When trigonal Hf3TaBi2P2 [P3m1] is calculated with LDA, the ΔEf is -0.74 eV/atom.
We ran r2SCAN+rVV10 on tetragonal LiKMoSe4 [I-4] and found that its conduction-band effective mass is 2.05 m_0.
When SrPb2O2Br2 [C2/m] is calculated with LDA (remark: doubtful: it includes the strain energy of another functional's geometry), the ΔEf is -1.85 eV/atom.
When Ir2Ag3 [R-3m] is calculated with r2SCAN, the density of electronic states g(E) within roughly 0.2 eV on either side of the Fermi level is 0.821 states/eV per atom.